tetragonal In₃GaP₂As₂ [P4̄m2] | PET-MAD-S 1.6 (machine-learned potential) | volume: 25.6 Å³ per atom
TiNb2Mo3N6 [P3m1] | PET-OMAD-S (machine-learned potential) (remark: without LO-TO splitting) | top optical phonon: 595 cm⁻¹
Cd5S4Se [Cm], +3% biaxial strain in the (010) plane, other dimensions held | PBEsol | hole mass (harmonic mean over directions): 0.231 m_e | energy relative to the unstrained cell: 16.54 meV/atom | mean in-plane stress, positive in tension: 3.542 GPa
tetragonal LaOF, uniaxially strained by -1.2% along [110] | PBE+D3 | calculated smallest direct gap: 4.709 eV